compound & symmetry & functional & result \\
\hline
Rb4In2S5 & P-1 & r2SCAN+rVV10 & electron effective mass along a direction 14° from the reciprocal axis c* 0.32 m_e; electron m* at 9° relative to [1−10] 0.36 m_e; electron m* at 22° relative to [110] 0.40 m_e \\
RbNa3Cu2P2 & Pm & DFT (r2SCAN) & electron effective mass m$_{e}$* along the b direction 0.13 m_e; electron effective mass along a direction 5° from the reciprocal axis c* 0.44 m_e; effective electron mass at 5° to the a direction 0.74 m_e \\
Cs2La2HfS6 & C2/m & r2SCAN+rVV10 & electron effective mass m$_{e}$* along the b direction 0.51 m_e; electron m* at 4° relative to [101] 0.80 m_e; electron m* at 7° relative to [10−1] 2.5 m_e \\
BaLuHO$_{2}$ & P3$_{2}$21, no. 154 & DFT (r2SCAN) & m$_{n}$* parallel to the (001) plane 3.7 m_e; m$_{e}$* along c 0.95 m_e \\